| compound | symmetry | system | functional | remark | result |
|---|---|---|---|---|---|
| Ta4Rh3Au intermetallic | I4/mmm | - | rev-vdW-DF2 | - | DOS within ~0.4 eV of E_F 0.748 states/eV per atom |
| MnCu4In intermetallic | F-43m | - | GAM | - | cell volume per atom 15.0 Å3/atom |
| Sn2GeSiO8 | Imm2 | - | PET-MAD-S 1.6 (machine-learned potential) | - | modulus of rigidity (Hill average) 109.3 GPa; Hill Young's modulus E_H 281.3 GPa; Poisson's ratio from the Hill-averaged bulk and shear moduli 0.287; polycrystalline P-wave velocity 7.660 km/s; polycrystalline shear wave velocity 4.184 km/s; θ_D from elastic constants 637.8 K |
| HfTa2Nb2 | C2/m | - | GGA-PBEsol | - | θ_D from elastic constants 237.1 K |
| magnesium metagermanate (MgGeO3) | R32 | - | GGA-PBEsol | - | effective mass of electrons 0.30 m_e |
| Zn2Cd3HgO6 (zinc cadmium mercury oxide) | P1 | - | GGA-PBEsol | - | density 7.215 g cm⁻³; mean nearest-neighbour (NN) spacing 2.041 Å; a 5.932 Å; unit cell dimension b 5.976 Å; lattice constant c 6.033 Å; average distance from Cd to its 4 nearest neighbors 2.189 Å |
| SnGeSSe | R3m | +1.5% biaxial strain in the (0001) plane | r²SCAN | - | strain perpendicular to the (0001) plane -2.588 % |
| ordered BeTe0.75Se0.25 | Amm2 | +2% biaxial strain in the (010) plane | HISS | - | calculated VBM–CBM gap 2.71 eV |
| K2HSeI | P21/m | - | GGA-PBEsol | - | calculated VBM–CBM gap 3.01 eV |
| ordered Cd0.75Zn0.25S | P3m1 | - | GGA-PBEsol | - | formation enthalpy -0.67 eV per atom |
| NaAg3Sr2S4 | Cm | - | LDA | - | direction-averaged hole mass m_h (harmonic mean) 0.429 m_e |
| BeAg2PbTe3Se | P1 | - | HSE | doubtful | calculated VBM–CBM gap 0.50 eV |